Simulation summary

When the reaction N2H4(g) → NH2* + NH2* (dissociative adsorption; NH2 goes to the Ga atom and NH2 to the N atom) at two top atoms that surface each other across a trough (bare Ga and bare N) on clean GaN(10-10) surface (1.32 nm² simulation cell) is calculated with r2SCAN+rVV10, the N-Ga distance at the transition state (a bond that the reaction forms) is 1.98 Å, the N-N distance at the transition state (a bond that the reaction forms) is 1.99 Å, the N-N distance at the transition state (a bond that the reaction breaks) is 1.96 Å and the lower bound on the transition state's imaginary frequency is 420 cm-1.